Computed values

At the DFT-HSE06 level, the (100) surface of Ca3Hf2TaN6 [C2/m] (13.9 Å film) (remark: doubtful: it includes the strain energy of another functional's geometry) shows a surface energy σ of 1.1 J/m2.
According to DFT (LDA), the ilmenite zinc tin trioxide(11$\bar{2}$0) surface (d$_{slab}$ = 10.6 Å) has a conduction band minimum below the vacuum level of 6.0 eV.
At the HISS level, the V$_{4}$Rh$_{4}$Co(0 0 1) surface [I4/mmm] (d$_{slab}$ = 3.6 Å) shows a calculated energy band gap of 0.0 eV.
According to DFT-HSE06, a neutral K-on-Rb antisite (site 1 of 2) in monoclinic Rb2KTlI4 [P2/m, monoclinic] (32-atom supercell, elemental reference states) (remark: doubtful: it includes the strain energy of another functional's geometry) has a formation enthalpy of 0.0 eV.